the aqueous cleavage of the Ge-N bond of Ge(OH)3-NH2 (a cluster model of the oxidised surface of a nitride of Ge) by HF, 3 further explicit waters, etchant at 1 mol/L, associative path by ωB97M-V/SMD//B3LYP-D4 (remark: this method missed its lab check; a structure keeps a stray imaginary mode) -> overall free-energy barrier ΔG‡ (25 °C, largest climb from the reactants or any earlier minimum) 35.6 kJ mol⁻¹, log10(k_Eyring/s⁻¹) per bond at 25 °C with 1 mol/L etchant 6.6
monoclinic HfO2 [P21/c], In on Hf's site, charge -1, no free-carrier scattering, 1e20 defects/cm³, averaged over directions by r2SCAN + T-matrix and Boltzmann transport (remark: this method missed its lab check on dopants that give free carriers; the defect's scattering is probably a little low; the host's anharmonic force constants fit less well than usual) -> κ_lat at 300 K with boundary scattering (L = 20 nm) 5.21 W m-1 K-1, κ_lat at 300 K with boundary scattering (L = 100 nm) 8.07 W m-1 K-1, κ_lat at 300 K with boundary scattering (L = 1000 nm) 11.1 W m-1 K-1
rhombohedral Sb2Te3 [R-3m], interstitial As, in the growth that favours it most, with chemical potentials relative to the elements of 0 eV for As by r2SCAN+rVV10 with HSE06 band edges + a hydrogenic model with r2SCAN's band mass (remark: an unsure finite-size correction; a lower state may be missing; not checked against measurements) -> E_f(q = 0, EF = E_VBM) 1.96 eV
Al(CH3)ClI* → Al(CH3)I* + Cl* on the Al-terminated Al3Ta(110) surface by RPBE//rev-vdW-DF2 (remark: this method puts whole depositions too far uphill) -> ΔEr (each adsorbed species calculated separately) 0.34 eV
In-Ga-O in the amorphous phase (In:Ga at. ratio 1:1), O atom (bonded to 1 In and 2 Ga; 1.85 Å from the defect) at interstitial H (charge +1; as a hydroxyl; nearest metals In at 2.6 Å, Ga at 2.8 Å, In at 2.8 Å, Ga at 3.0 Å and Ga at 3.0 Å) by HSE06 on r2SCAN geometries (remark: such values missed their lab check; a learned potential made the glass) -> C_Q (e²qQ/h) of ¹⁷O 3.62 MHz
polar orthorhombic (Pca21) Hf0.5Zr0.5O2 with Ge on 6.25% of the cation sites and Ti on 6.25% of the cation sites, stress-free, one quasi-random Hf14Zr14Ge2Ti2O64 cell, single domain, axis 1 the long one and 3 along the polarization as counted from fluorite by HSE06 (remark: not checked against measurements; the polar phase is strongly distorted) -> second-order elastic constant C11 167 GPa, second-order elastic constant C22 382 GPa, second-order elastic constant C33 337 GPa, second-order elastic constant C23 130 GPa, second-order elastic constant C13 11 GPa, second-order elastic constant C12 103 GPa
Ru(0001) (clean surface), reaction HfCp2Me2 → C12H15Hf* + H* (by C-H scission; HfCp2Me2 = bis(cyclopentadienyl)dimethylhafnium), surface cell area 1.01 nm², p = 10 Pa by transition-state theory on rev-vdW-DF2//r2SCAN+rVV10 (remark: this method missed its lab check on sticking probabilities; a lower path may exist; assumes that the H is carried off; with estimated vibrations) -> log10(r_net / s⁻¹) per site at 150 °C, competing reactions neglected 4.1, log10(r_net / s⁻¹) per site at 250 °C, competing reactions neglected 4.1, log10(r_net / s⁻¹) per site at 350 °C, competing reactions neglected 4.1, log10(r_net / s⁻¹) per site at 450 °C, competing reactions neglected 4.0
W(110): cyclo[CH2CH2CH2CH2CH2]* → cyclo[CH2CH2CH2CH2CH]* + H* by rev-vdW-DF2 (remark: this method missed its lab check) -> Ea from the adsorbed reactant 0.57 eV, apparent activation energy relative to the gas-phase reactant -0.01 eV
F⁺ fragment ion production via e⁻ + RhF2(OH) → RhF(OH) + F⁺ + 2e⁻ in the gas phase by B2GP-PLYP-D3(BJ)//ωB97X-D3(BJ) (remark: not checked against measurements) -> thermochemical onset at 0 K 20.34 eV
monoclinic InGaZnO4 [P2/m, monoclinic], Ga(Zn)–V(Zn) pair, Ga and Zn ordered in rows, charge -1, atom: Ga with 5 O at 1.88 to 2.03 Å, part of the defect by HSE06 ΔSCF on r2SCAN geometries (remark: such values missed their lab check, which had only other elements) -> ΔBE(Ga 2p) vs. defect-free bulk -0.24 eV
H/Ge(001)-(2×1) with ε∥ = −1.5%, reaction H* + H* → H2(g) (recombinative desorption; both atoms leave one Ge atom) with both atoms from the first of two neighbouring top atoms that aren't dimerised (GeH-H and GeH-H), slab model with a 2.48 nm² lateral cell by transition-state theory on RPBE//r2SCAN+rVV10 (remark: r2SCAN+rVV10 missed its lab check on barriers) -> log10[k(300 °C)/s⁻¹] 0.7, log10[k(400 °C)/s⁻¹] 2.6, log10[k(500 °C)/s⁻¹] 4.1
B20 RhSi [P213] by PBEsol (remark: not checked against measurements) -> electron-phonon mass enhancement parameter λ 0.114, transport EPC constant λtr 0.115, ω_log 23.9 meV
scission of the germanium–oxygen bond in Ge(OH)2F-OSiH3 (a molecular model for the oxide of SiGe) by HCl in water, associative mechanism, 3 additional explicit waters, preformed etchant complex at 1 mol/L by ωB97M-V/SMD//B3LYP-D4 (remark: this method missed its lab check) -> Eel(product complex) − Eel(separated reactants) -38.6 kJ mol⁻¹
reaction MoCp(CO)(NO)* → MoCp(CO)* + NO* on Mo(110) by r2SCAN+rVV10//rev-vdW-DF2 (remark: the same calculation in rev-vdW-DF2 missed its lab check; an earlier saddle may be higher) -> Ea from the adsorbed reactant 0.97 eV
the gas-phase dissociation InBr3 → InBr2 + Br by PBE0-D3(BJ)//ωB97X-D3(BJ) (remark: not checked against measurements) -> bond dissociation energy D_0 3.10 eV
gas-phase dissociation AuCl(PMe3)⁻ (in loosely held pieces) → Au(PMe3) + Cl⁻ by ωB97M-V//ωB97X-D3(BJ) (remark: not checked against measurements; the ion is at best metastable; a dipole-bound anion wouldn't show in this basis) -> fragmentation energy at 0 K 0.56 eV
oxidation of the Si-Ge bond in the SiGe cluster model Si(GeH3)(OH)2-GeH3 by aqueous peracetic acid, extra explicit H2O: 3, etchant: 1 mol/L, reaction type: multistep oxidation by LC-ωPBE-D3(BJ)/SMD//B3LYP-D4 (remark: this method missed its lab check; ωB97M-V's barriers for Ge and SiGe are far above those from measured etch rates) -> overall free-energy barrier ΔG‡ (25 °C, largest climb from the reactants or any earlier minimum) 85.7 kJ mol⁻¹, log10(k_Eyring/s⁻¹) per bond at 25 °C with 1 mol/L etchant -2.2
isolated Mn adatom on clean β-Si3N4(0001) by transition-state theory on r2SCAN+rVV10 (remark: this method missed its lab check on barriers; the surface is metastable, as it has a lower form) -> jump rate per path along the easiest diffusion direction at 25 °C 2e-14 s⁻¹, jump rate per path along the easiest diffusion direction at 100 °C 3.7e-09 s⁻¹, jump rate per path along the easiest diffusion direction at 250 °C 0.0037 s⁻¹, jump rate per path along the easiest diffusion direction at 400 °C 7.8 s⁻¹
amorphous In-Ga-Zn oxide (In:Ga:Zn = 2:3:1), Ga atom (neighbours O at 1.95, 1.97, 1.97, 1.98, 2.02 and 2.07 Å; nearest metal Ga at 2.84 Å; 3.64 Å from the defect) at an O vacancy (charge +2; the missing O was bonded to 1 In and 2 Ga; nearest metals In at 2.1 Å, Ga at 2.3 Å, Ga at 2.5 Å, Ga at 2.6 Å and Ga at 3.5 Å) by r²SCAN (remark: not checked against measurements; a learned potential made the glass; without the cell's charged background, about 0.2 eV higher per unit of positive charge; with the core hole its sign may differ) -> ΔEB(Ga 1s, initial state) with respect to the pristine-film Ga average -0.38 eV, ΔEB(Ga 1s, initial state) with respect to the same site in the defect-free cell -0.50 eV
Cl_Si substitutional defect at the (114) symmetric [1-10]-tilt grain boundary in C11b MoSi2, solute coverage of one atom per 0.81 nm² by PBEsol (remark: not checked against measurements) -> minimum segregation energy over all sites, relative to a substitutional site in bulk MoSi2 (negative if bound) -1.75 eV
2H-MoSe2, Y(Mo) by DD-RSH-CAM (remark: this method missed its lab check) -> maximum stable charge state 0.00 e
4H-SiC [P63mc], Si on C's site, 4H polytype, charge +1, spin 1/2, on the quasi-cubic site of C, about C1 symmetry, nucleus: C with 4 Si at 1.85 to 1.90 Å, 3.18 Å from the atom with the most spin by HSE06 -> A_iso(¹³C) 4.34 MHz, dipolar ¹³C hyperfine coupling constant T (A∥ = a_iso + 2T) 3.70 MHz, Voronoi spin population of the atom 0.031 electrons, PAW-sphere s spin population of the atom 0.001 electrons, p-projected spin magnetization within the atom's PAW sphere 0.019 electrons
the gas-phase reaction Ru(allyl)2(cod) + NH3 → Ru(allyl)(NH2)(cod) + propene, cod: 1,5-cyclooctadiene by ωB97M-V//PBE0-D3(BJ) (remark: not checked against measurements; the barrier from the reactants' complex may be much higher) -> enthalpy of activation, ΔH‡, at T = 298 K for a single step, with separated reactants as the zero of enthalpy 154.0 kJ mol⁻¹, one-step Gibbs free energy barrier at 298 K and 1 bar relative to the separated reactants 194 kJ mol⁻¹, one-step Gibbs free energy barrier at 500 K and 1 bar relative to the separated reactants 223 kJ mol⁻¹, one-step Gibbs free energy barrier at 700 K and 1 bar relative to the separated reactants 251 kJ mol⁻¹
aluminum and tantalum co-doped ZrO2, monoclinic P21/c polymorph, 12.5% and 12.5% of cation sites respectively, fully relaxed Zr24Al4Ta4O64 supercell, one special quasi-random structure by r²SCAN (remark: not checked against measurements) -> shortest pseudocubic lattice parameter 5.086 Å, bpc (apc ≤ bpc ≤ cpc) 5.100 Å, max(apc, bpc, cpc) 5.328 Å
one Br atom on free-standing monolayer h-BN with a divacancy, saddle-point configuration for penetration by r2SCAN+rVV10 (remark: bonds of the sheet break open; within the noise) -> fixed-sheet ν̃_harm of the 3rd highest guest mode 34 1/cm
bare Cu(111), tetrakis(dimethylamido)hafnium adsorbed on a full inhibitor layer of 3-hexyne (bound by hexyne → C6H9* + ½ H2; 2.7 per nm²), less one molecule per cell,, 1.48 nm² cell by r2SCAN+rVV10 (remark: not checked against measurements) -> adsorption energy for molecular (undissociated) adsorption, negative if favourable -0.93 eV
gas-phase dissociation SiMeF2⁻ → SiF2 + CH3⁻ by ωB97M-V//ωB97X-D3(BJ) (remark: not checked against measurements) -> fragmentation energy at 0 K 3.29 eV
amorphous SiO2 with 4.1 OH/nm², H2O adsorbed on a full inhibitor layer of butylphosphonic acid (bound by BuPO3H2 + OH* → PC4H10O3* + H2O; 3.4 per nm²), 1.45 nm² of surface per supercell by transition-state theory on rev-vdW-DF2//r2SCAN+rVV10 (remark: r2SCAN+rVV10 missed its lab check on layers' densities and losses; one patch of a glass that a learned potential made; the slab has a lower form) -> Arrhenius E_des for intact molecular desorption at 250 °C 0.77 eV, log10 of the molecular desorption rate constant in s⁻¹ at 150 °C 6.9, log10 of the molecular desorption rate constant in s⁻¹ at 250 °C 8.7, log10 of the molecular desorption rate constant in s⁻¹ at 350 °C 9.9, log10 of the molecular desorption rate constant in s⁻¹ at 450 °C 10.7
interstitial H in a non-crystalline In-Ga-Zn mixed oxide (In:Ga:Zn = 2:1:1 by moles of metal), -1 charge state, OH with O bonded to In×2 (2.13/2.27 Å), d(H···O) = 2.43 Å to the next O by r²SCAN (remark: a learned potential made the glass; this method's wavenumbers just missed their lab check) -> harmonic O–H stretch wavenumber 3695 1/cm, r(O–H) 0.969 Å, H Bader charge 0.57 e
Ir(CO)(ads) → Ir(ads) + CO(ads) on Ir(211) by optB88-vdW//rev-vdW-DF2 (remark: this method puts whole depositions too far uphill) -> ΔEr (each adsorbed species calculated separately) -0.03 eV
layered hexagonal phase of Al0.67Sc0.33N with an yttrium cation fraction of 12.5%, constrained to stay flat, fully relaxed Al26Sc16Y6N48 supercell, one special quasi-random structure by HSE06 on r2SCAN+rVV10 geometries (remark: this method missed its lab check) -> theoretical energy band gap (counting any defect levels) 2.25 eV
an O vacancy in amorphous In-Zn oxide (In:Zn = 5:1) by HSE06 (relaxed in HSE06) (remark: a learned potential made the glass; probably too shallow; leaves out levels buried in the valence band; some of its traps are shallow in r2SCAN, and may ionise in a larger cell) -> site-to-site standard deviation of the filled Kohn-Sham defect level, q = 0 0.28 eV